Simulation summary

Calculations on monoclinic ordered MgGe0.5Si0.5N2 [#7] with r2SCAN+rVV10 yield a formation energy of -1.1 eV/atom.